DFT results

Calculations on interstitial Cl in ZrSi2 (Cmcm) (Cl takes a site of Si and pushes that atom out, under 1 bar each of HCl and H2, if no compound forms) with RPBE on rescaled r2SCAN geometries (remark: not checked against measurements) yield a log10 of the chlorine solubility (atoms per host atom) at 100 °C of -72.5, a log10 of the chlorine solubility (atoms per host atom) at 400 °C of -42.3 and a log10 of the chlorine solubility (atoms per host atom) at 800 °C of -28.1.